Calculated properties

1. CaScO2Cl (C2/m, monoclinic): HSE06 hybrid DFT computed bandgap energy 6.46 eV
2. LuOCl (R-3m, rhombohedral): HSE06 hybrid DFT computed bandgap energy 6.14 eV
3. MgHfO3 (R-3, rhombohedral): r2SCAN0 computed bandgap energy 7.93 eV
4. Ti3Te (I-4): r2SCAN meta-GGA computed bandgap energy 0.00 eV